Simulation summary

Formula & Space group & Case & measured & Method & Remark & Highest phonon wavenumber at q = 0 (without LO–TO splitting) [cm⁻¹] \\
\hline
InScAl$_{2}$Sb$_{4}$ & I$\bar{4}$ & - & - & r²SCAN & without LO-TO splitting & 300 \\
NbW$_{3}$ & Immm & at p = 4 GPa & - & GGA-PBEsol & without LO-TO splitting & 269 \\
In$_{2}$GaBSb$_{2}$P$_{2}$ & Pmm2 & - & - & PET-OMAD-S (machine-learned potential) & without LO-TO splitting & 544 \\
Cu$_{2}$O & Pn$\bar{3}$m & at p = 8 GPa & Cu2O (Pn-3m) at ambient pressure: highest zone-centre phonon = 79 meV (Γ4- (Γ15-) mode) & r²SCAN & without LO-TO splitting & 707 \\